Simulation summary

[hybrid DFT (HSE06)] Cl2HSc (No. 71): calculated electronic band gap = 3.64 eV
[hybrid DFT (HSE06)] F6Mg2Pb (No. 225): calculated minimum vertical gap between the valence and conduction bands = 6.76 eV, volumetric mass density = 5.05 g cm⁻³, formation energy ΔEcp relative to the most competing phases = 58 meV per atom
[DFT (PBE)] F3H2Na (No. 11): net magnetization = 0.00 μ_B/atom
[rev-vdW-DF2] Cl2HNa (No. 194): net magnetization = 0.00 μ_B/atom
[DFT (PBE)] BaSb (Pnma): heat of formation = -0.86 eV atom⁻¹
[r2SCAN+U+rVV10] InF3 (R-3c): heat of formation = -2.81 eV atom⁻¹; vs lab value: formation enthalpy = -3.081 eV/atom
[DFT (r2SCAN)] NH4Sn2I5 (P31m): atomic volume = 33.6 Å³ per atom
[r2SCAN+U+rVV10] Cl3FeOZn (No. 4): largest local moment = 3.54 μB, volume magnetization μ0M = 0.00 T, energy change from FM to the most stable non-FM ordering = -320 meV per magnetic atom
[DFT (r2SCAN)] Hf3O4Ti (No. 187): elastic shear modulus = 158 GPa, Young modulus = 383 GPa
[DFT (PBEsol)] C2La5Te4 (No. 87): heat of formation = -1.25 eV atom⁻¹
[DFT (r2SCAN)] I6Pb2Pt (No. 14): volumetric mass density = 6.09 g cm⁻³, formation energy ΔEcp relative to the most competing phases = 33 meV per atom, cohesive energy (E_coh) = 2.64 eV atom⁻¹
[DFT (r2SCAN)] NiPtTe2 (R3m): net magnetization = 0.00 μ_B/atom
[DFT (r2SCAN)] MnCrF4 (I41md): net magnetization = 0.17 μ_B/atom
[DFT (PBE)] hexagonal zirconium(II) oxide: elastic shear modulus = 115 GPa, Young modulus = 290 GPa
[DFT (r2SCAN)] As2PSi3 (No. 10): volumetric mass density = 2.65 g cm⁻³, formation energy ΔEcp relative to the most competing phases = 36 meV per atom, cohesive energy (E_coh) = 3.96 eV atom⁻¹
[DFT (r2SCAN)] Hf2Os3W2 (No. 139): volumetric mass density = 18.74 g cm⁻³, formation energy ΔEcp relative to the most competing phases = 196 meV per atom, cohesive energy (E_coh) = 7.83 eV atom⁻¹, total DOS at the Fermi energy = 0.64 per eV per atom